Computed values

orthorhombic iron manganese palladium boride Fe6MnPdB4 in Amm2, No. 38 was studied in PBEsol, where its net magnetic moment equals 0.99 μB/atom.

orthorhombic Li2PbGeSe2S2 in Fmm2, No. 42 was studied in LDA, where its hole mass (harmonic mean over directions) equals 0.546 m_e and its highest zone-centre vibration of the computed cell equals 385.0 cm⁻¹.

tetragonal Mg2PbSiP4 in I-4, No. 82 was studied in HSE06, where its density equals 3.613 g/cm³, its mean distance to the nearest neighbour equals 2.370 Å, its lattice constant a equals 5.820 Å, its lattice constant c equals 11.07 Å and its mean distance from the Pb site to its 4 nearest neighbours equals 2.596 Å.

tetragonal Ag2ScBO4 in I-4, No. 82 (+3.6% shear strain between [100] and [001]) was studied in HSE06, where its computed smallest direct gap equals 2.919 eV.

monoclinic CuAgSiSe3 in P21, No. 4 was studied in PBEsol, where its longitudinal speed of sound in a polycrystal equals 4.173 km/s, its transverse speed of sound in a polycrystal equals 1.998 km/s and its elastic Debye temperature equals 238.6 K.

orthorhombic Y-Pd-Zn-Al compound Y2PdZnAl4 in Amm2, No. 38 was studied in HSE06, where its computed band gap equals 0.00 eV.

Within r2SCAN, alpha2-Ti3Ga is found to have a density of 5.481 g/cm³, a mean distance to the nearest neighbour of 2.784 Å, a lattice constant a of 5.685 Å, a lattice constant c of 4.619 Å and a mean distance from the Ga site to its 12 nearest neighbours of 2.827 Å. Measurements on it find a = 5.76 Å (D0_19 (Ni3Sn type)).

tetragonal Mo-Pt compound MoPt4 in I4/m, No. 87 (+1% biaxial strain in the (001) plane) was studied in BLYP, where its volume equals 16.6 Å³/atom.